## W replacing Ga, plus added F, near the interface of an amorphous Al2O3 layer on amorphous InGaZnO4, at a depth of 2.4 Å in amorphous InGaZnO4 from interface 1
HSE06 results
remark: one site in one model; includes a wider rearrangement of the stack; not checked against measurements
binding energy (positive if bound) relative to interstitial F 6.3 Å into the amorphous InGaZnO4 (Fermi level at the VBM of amorphous InGaZnO4): 1.70 eV

## one V atom adsorbed on θ-TaN(0001) with NH occupying every site of the next N layer
transition-state theory on RPBE with rev-vdW-DF2's prefactor results
remark: the same calculation in r2SCAN+rVV10 missed its lab check on barriers; an idealized termination
rate per path of hopping in the easiest direction (25 °C): 2.3e-13 s⁻¹
rate per path of hopping in the easiest direction (100 °C): 3.3e-08 s⁻¹
rate per path of hopping in the easiest direction (250 °C): 0.026 s⁻¹
rate per path of hopping in the easiest direction (400 °C): 47 s⁻¹

## oxidation of the Si–Si bond in the silicon cluster model SiH(SiH3)2-SiH3 by HO2⁻ in aqueous solution, no further explicit waters, etchant at 1 mol/L, an alternative to the lowest path found, multistep oxidation
DLPNO-CCSD(T)/CBS//B3LYP-D4 plus ωB97M-V/SMD solvation results
remark: this method missed its lab check; rough, as a constrained structure stands in for a saddle; with so few waters the barrier may be far off
Gibbs energy barrier at 25 °C (largest rise from the reactants or any minimum reached first): 32.2 kJ/mol

## amorphous In-Zn oxide (In:Zn = 1:2), Zn atom (bonded to 4 O at 1.94 to 2.27 Å), defect-free, quenched sample 3
r²SCAN with semicore states results
remark: such values missed their lab check; a learned potential made the glass
quadrupole coupling C_Q of ⁶⁷Zn: 36.4 MHz

## intermetallic NbAl3 (I4/mmm), point defect Co_Nb, rich limits from the elemental reference phases or the onset of spontaneous vacancy formation, neglecting secondary compound phases
optB86b-vdW on r²SCAN geometries results
remark: not checked against measurements
solution energy (Nb-rich, Co from bulk Co): 1.53 eV
solution energy (Al-rich, Co from bulk Co): -0.15 eV

## dissociation of adsorbed SiHCl3 into adsorbed SiCl3 and H on Cl-covered, Si-terminated tetragonal WSi2(112) (8.0 Cl nm⁻²), surface cell area 1.24 nm²
harmonic transition-state theory on RPBE//rev-vdW-DF2 results
remark: the surface itself rearranges; counts from the reactant's rearranged layer; the top may be too high, as its layer is in a higher form than the reactant's; may include a further rebuilding of the surface; may be too fast, as any rise to the separated fragments isn't counted
log10 of the reaction probability per collision from the gas (300 °C, if the layer doesn't block it): -42.5

## 4H-SiC (P63mc), S on C's site next to vanadium (V, which isn't a vacancy) on Si's site, 4H polytype, charge 0, spin 3/2, on the quasi-cubic site of C and the quasi-cubic site of Si, about Cs symmetry, nucleus: S with 3 Si at 2.17 Å and 1 V at 2.30 Å, part of the defect, 2.3 Å from the atom with the most spin
DD-PBE0 on HSE06 geometries results
remark: the isotropic part lacks core polarization
isotropic ³³S hyperfine coupling a: -8.57 MHz
axial ³³S hyperfine coupling b (A∥ = a + 2b): -0.20 MHz

## bilayer of GaSe-type GaInS2 (S-In-Ga-S from the bottom) on SnS2 sliding from AbC AccA to AbC BaaB stacking, stacking notation starts at the bottom, capitals mark anions, common in-plane lattice imposed on the layers
rev-vdW-DF2 results
remark: not checked against measurements
lattice constant: 3.705 Å
change in the electrostatic potential step (vacuum above minus below): -47.7 mV
switchable 2D polarization (half the magnitude of the change in the vertical dipole per area): 0.211 pC/m
peak interlayer shear stress (out of AbC AccA stacking): 354 MPa

## amorphous In-Ga-Zn-O (In:Ga:Zn = 5:1:6), O atom (bonded to 1 In and 3 Zn; 3.01 Å from the defect) at interstitial H (charge -1; as H on metal; nearest metals Zn at 1.7 Å, In at 1.9 Å, Zn at 2.2 Å, Zn at 3.3 Å and Zn at 3.3 Å)
r²SCAN results
remark: not checked against measurements; a learned potential made the glass; usually not the lowest form at this charge; without the cell's charged background, about 0.2 eV higher per unit of positive charge; with the core hole its sign may differ
initial-state O 1s binding-energy shift (relative to its element's mean in the defect-free film): -0.01 eV
initial-state O 1s binding-energy shift (relative to the same atom without the defect): -0.13 eV

## wurtzite AlN, Ti_Al–Ca_Al pair, charge 0, atom: Ti with 4 N at 1.85 to 1.96 Å, part of the defect
r²SCAN results
Bader charge of Ti (ground state): 1.97 e

## the gas-phase oxidative addition Rh(C2H4)Cp + PH3 → RhH(C2H4)(PH2)Cp
ωB97X-D3(BJ) results
P-H distance (broken bond, in the product): 2.34 Å
P-H Mayer bond order (broken bond, in the product): 0.13
Rh-P distance (new bond in the product): 2.32 Å
Rh-P Mayer bond order (new bond in the product): 0.91
Rh-H distance (new bond in the product): 1.53 Å
Rh-H Mayer bond order (new bond in the product): 0.78

## abstraction Pt(CH3)2(CO)2(g) + CH3(g) → Pt(CH2)(CH3)(CO)2(g) + CH4(g)
transition-state theory with Eckart tunneling on PW6B95-D3(BJ)//ωB97X-D3(BJ) results
remark: not checked against measurements
log10 of the rate constant in cm³ molecule⁻¹ s⁻¹ (100 °C, high-pressure limit): -17.4
log10 of the rate constant in cm³ molecule⁻¹ s⁻¹ (200 °C, high-pressure limit): -16.7
log10 of the rate constant in cm³ molecule⁻¹ s⁻¹ (300 °C, high-pressure limit): -16.1
log10 of the rate constant in cm³ molecule⁻¹ s⁻¹ (400 °C, high-pressure limit): -15.6

## non-crystalline Ga2O3, O atom (neighbours Ga at 1.83 Å (which has 4 O), Ga at 1.86 Å (4 O), Ga at 1.92 Å (5 O)), defect-free, melt-quenched sample 5, broadened by 1 eV, energy scale aligned to the experimental peak of ZnO
r²SCAN with half a core hole results
remark: such values missed their lab check; a learned potential made the glass
onset of the O K-edge absorption (where the cross-section reaches 0.25 Mb): 533.44 eV
centroid of the O K-edge absorption (over 528 to 548 eV): 539.39 eV
peak energy of the O K-edge absorption (1st of 2 peaks): 536.4 eV
peak energy of the O K-edge absorption (2nd of 2 peaks): 537.9 eV

## ZnCl2 adsorbed on Ru(0001) precovered with 15.7 Zn per nm², 1.02 nm² cell
RPBE//rev-vdW-DF2 results
remark: the same calculation in rev-vdW-DF2 missed its lab check on clean surfaces
adsorption energy (negative if bound): -0.13 eV

## amorphous In-Ga-Zn-O (In:Ga:Zn = 3:2:1), O atom (bonded to 2 In and 1 Ga; 2.87 Å from the defect) at an O vacancy holding one H (charge -1; as H on metal; the missing O was bonded to 1 In and 2 Ga; nearest metals Ga at 1.8 Å, In at 2.4 Å, Ga at 2.8 Å, In at 3.4 Å and Ga at 3.5 Å)
r²SCAN results
remark: not checked against measurements; a learned potential made the glass; it may ionize in a larger cell; metals trap two of the electrons, and in HSE06 such forms are almost never as stable as charge +1; without the cell's charged background, about 0.2 eV higher per unit of positive charge; with the core hole its sign may differ
initial-state O 1s binding-energy shift (relative to its element's mean in the defect-free film): -0.33 eV
initial-state O 1s binding-energy shift (relative to the same atom without the defect): -0.18 eV

## monoclinic P21/c HfO2 with 6.25% cation-site Ag doping and 4.69% of O sites vacant for charge compensation, fully relaxed, single Hf30Ag2O61 SQS
LDA results
remark: not checked against measurements
shortest edge of the pseudocubic cell: 5.058 Å
middle edge of the pseudocubic cell: 5.130 Å
longest edge of the pseudocubic cell: 5.239 Å

## hydroxylated (0001) surface of α-Al2O3 with a bridging OH density of 15.3 nm⁻², reaction O-Co(C5H5)* + H2O → O-Co(OH)* + CpH (co-reactant's ligand exchange; following O-H* + CoCp2 → O-Co(C5H5)* + CpH; the grafted Co is bonded to one O and two OH of the surface), 1.37 nm² surface cell
transition-state theory on rev-vdW-DF2//r²SCAN+rVV10 results
remark: r2SCAN+rVV10 missed its lab check on barriers; a higher saddle may lie on the way; the products lie above the transition state; the reference surface isn't in its lowest form; the reference surface relaxed to a lower form; the surface rearranged as it relaxed
log10 of the rate constant of crossing the barrier in s⁻¹ (from the adsorbed state, 300 °C): 2.7
log10 of the rate constant of crossing the barrier in s⁻¹ (from the adsorbed state, 400 °C): 4.2

## Ge (Fd-3m), cleavage fracture on a (111) plane decorated with P_Ge substitutional defects, 1.79 P atoms/nm² (1 per 4 primitive surface cells), charge-neutral supercell, cleaved between atomic layers 2.46 Å apart
r²SCAN results
rigid separation energy (at a rigid opening of 2.2 Å): 1.964 J/m²
rigid separation energy (rigidly separated, far apart): 2.072 J/m²

## clean W(110) surface, C atom (bonded to H and 2 C, and to W of the surface; one of 2 alike) of intact adsorbed (benzene)(1,3-cyclohexadiene)ruthenium, 0.88 nm⁻² coverage
r²SCAN on r²SCAN+rVV10 geometries results
remark: partly dissociated, with a bond stretched by over 18%
Bader charge of C (ground state): -0.24 e
Bader charge of C (with the core hole, counting its charge): -1.17 e
adsorbate's gain of Bader electrons with the core hole (which overstates the charge transfer): 0.90
range of the initial-state C 1s shifts over the like atoms (highest less lowest): 0.18 eV

## α-cristobalite SiO2(101) surface with 4.9 single silanol groups/nm², reaction O-H* + WCl6 → O-WCl5* + HCl (first ligand exchange), 1.63 nm² supercell
HSE06-D3(BJ)//r²SCAN+rVV10 with a ωB97M-V cluster correction results
remark: r2SCAN+rVV10 missed its lab check on barriers; a lower path may exist
activation barrier (largest rise from a minimum to a saddle): 0.67 eV
transition-state energy (relative to the separated reactants): 0.03 eV
reverse barrier (largest rise from a minimum to a saddle): 1.18 eV
overall barrier (largest rise from any state to a later one, desorption included): 0.67 eV

## Si2H6 adsorbed on Ni/Si-terminated NiSi(111) precovered with 1.3 iPr-amd per nm², 1.54 nm² cell, iPr-amd: N,N'-diisopropylacetamidinate
rev-vdW-DF2 results
remark: an adsorbed state may be short-lived
net Bader charge on the adsorbate: -0.03 e
work function change on adsorption: 0.15 eV
highest harmonic wavenumber of the adsorbate: 2160 cm-1

## monoclinic HfO2 (P21/c), Al_Hf–Al_Hf pair, total spin moment of 1 μB in the -1 charge state and 0 μB in the -2 charge state, with a metastable structure in the -2 charge state
HISS results
remark: one charge is never the lowest (negative U); one vibration describes it poorly; the carrier changes its orbital on the way; such barriers missed their lab check, and real ones can be far lower
Marcus capture barrier (electron capture at charge -1): 1.18 eV

## rocksalt MgO, point defect Ti_Mg, q = +1, S = 1/2, n_def = 1 × 10²⁰ cm⁻³, no scattering by free electrons or holes
r²SCAN + T-matrix and Boltzmann transport results
remark: this method missed its lab check on dopants that give free carriers; the defect's scattering is probably a little low; leaves out scattering by the defect's spin or reorientation
mean phonon-defect scattering rate from the force-constant change alone (2 THz): 0.073 ns⁻¹
mean phonon-defect scattering rate from the force-constant change alone (3 THz): 0.32 ns⁻¹
mean phonon-defect scattering rate from the force-constant change alone (4 THz): 0.88 ns⁻¹
mean phonon-defect scattering rate from the force-constant change alone (6 THz): 3.9 ns⁻¹
mean phonon-defect scattering rate from the force-constant change alone (8 THz): 24 ns⁻¹
mean phonon-defect scattering rate from the force-constant change alone (12 THz): 110 ns⁻¹

## F at the Σ17(410)[001] STGB in fcc Cu, one impurity atom per 0.79 nm²
r²SCAN results
remark: only its sign was checked against measurements
Rice-Wang change in the work of separation per solute atom (negative if embrittling) (solute left where the cleavage finds it): -1.26 eV
change in the work of separation per area (solute left where the cleavage finds it): -0.26 J/m²